Calculated properties

With r²SCAN, we obtain for Hf3Ga2Sb in Pbcm an elastic constant C11 of 237 GPa, an elastic constant C12 of 96.1 GPa, an elastic constant C13 of 65.2 GPa, an elastic constant C22 of 218 GPa, an elastic constant C23 of 68.7 GPa and an elastic constant C33 of 244 GPa.
With r²SCAN+rVV10, we obtain for Hg₂ZnSe₃ in No. 9 an elastic constant C11 of 85.3 GPa, an elastic constant C12 of 46.6 GPa, an elastic constant C13 of 40.2 GPa, an elastic constant C22 of 87.5 GPa, an elastic constant C23 of 40.7 GPa and an elastic constant C33 of 90.3 GPa.
Calculations on YAgSn2S4 in P2/m with r²SCAN yield an elastic constant C11 of 91.7 GPa, an elastic constant C12 of 42.2 GPa, an elastic constant C13 of 56.9 GPa, an elastic constant C22 of 104 GPa, an elastic constant C23 of 50.7 GPa and an elastic constant C33 of 107 GPa.
Calculations on Ba₃Pd₂P₂ in No. 71 with r²SCAN+rVV10 yield an elastic constant C11 of 90.8 GPa, an elastic constant C12 of 25.6 GPa, an elastic constant C13 of 28.2 GPa, an elastic constant C22 of 88.0 GPa, an elastic constant C23 of 35.7 GPa and an elastic constant C33 of 77.6 GPa.